Computed values

Crystal	Symmetry	Method	Result
monoclinic RuSi2P2	Cc	r²SCAN	density ρ 4.55 g/cm^3; energy relative to competing phases 106 meV atom⁻¹; cohesive energy per atom 4.87 eV/atom
SrIrB	Cmce	r²SCAN	density ρ 8.16 g/cm^3; energy relative to competing phases 14 meV atom⁻¹; cohesive energy per atom 5.63 eV/atom; Fermi-level density of states 0.27 per eV per atom
orthorhombic RuNbAs	Ima2	r²SCAN	density ρ 9.71 g/cm^3; energy relative to competing phases 130 meV atom⁻¹; cohesive energy per atom 5.67 eV/atom; Fermi-level density of states 0.63 per eV per atom
orthorhombic CrP2	Cmc21	r²SCAN	density ρ 4.93 g/cm^3; energy relative to competing phases 96 meV atom⁻¹; cohesive energy per atom 3.75 eV/atom; Fermi-level density of states 0.07 per eV per atom
orthorhombic CuCsS	Cmcm	r²SCAN+rVV10	density ρ 3.76 g/cm^3; energy relative to competing phases 51 meV atom⁻¹; cohesive energy per atom 3.50 eV/atom
trigonal CaGe2Br6	P-31m	r²SCAN+rVV10	density ρ 4.08 g/cm^3; cohesive energy per atom 3.24 eV/atom
monoclinic SrS2	C2/c	r²SCAN	density ρ 3.27 g/cm^3; energy relative to competing phases 26 meV atom⁻¹
tetragonal ZnB2S4	I-4	r²SCAN	density ρ 3.25 g/cm^3; energy relative to competing phases 34 meV atom⁻¹; cohesive energy per atom 4.27 eV/atom
Sr2HgWO6	C2/m	r²SCAN	density ρ 7.69 g/cm^3; energy relative to competing phases 89 meV atom⁻¹; cohesive energy per atom 5.29 eV/atom
triclinic ReBiCs2O6	P-1	r²SCAN	density ρ 5.50 g/cm^3; energy relative to competing phases 36 meV atom⁻¹; cohesive energy per atom 4.62 eV/atom
SrSn4Te5	I4/m	r²SCAN+rVV10	density ρ 6.04 g/cm^3; energy relative to competing phases 28 meV atom⁻¹; cohesive energy per atom 3.44 eV/atom
orthorhombic KPt3C7N7	C2221	r²SCAN	density ρ 3.96 g/cm^3; energy relative to competing phases 148 meV atom⁻¹; cohesive energy per atom 5.76 eV/atom